DFT results

## silicon, gold-fluorine pair (Au_Si–F_i), charge +1, spin 1/2, about Cs symmetry, nucleus: Au with 6 Si at 2.44 to 2.91 Å and 1 F at 2.57 Å, part of the defect, 2.46 Å from the atom with the most spin
r2SCAN on HSE06 geometries results
remark: transition-metal guests' couplings missed their lab check
¹⁹⁷Au isotropic hyperfine coupling constant: -81.2 MHz
dipolar part T of the ¹⁹⁷Au hyperfine coupling (A∥ = a_iso + 2T): 13.5 MHz